First-principles data

KCuO2 in Cmcm; HSE06 hybrid DFT; computed band gap E_g: 2.97 eV
LaTaF8 in P-4; r2SCAN meta-GGA; net spin moment: 0.00 μ_B/atom
BaBrO2(ClO2) in Cm; r2SCAN meta-GGA; heat of formation: -0.80 eV/atom
SrTiSiO5 in C2/c; r²SCAN, of the electrons alone, at long wavelengths; n: 2.032; birefringence: 0.227